formula & symmetry & case & method & remark & E$_{surf}$ [J/m²] \\
\hline
ordered InP$_{0.2}$As$_{0.8}$ & I$\bar{4}$m2 & (100)-oriented surface, 4.3 Å thin film & DFT-r2SCAN & - & 0.49 \\
rutile manganese(II) fluoride & - & (001)-oriented surface, 9.9 Å thin film & CHGNet 0.3.0 (machine-learned potential) & not the ground state & 0.49 \\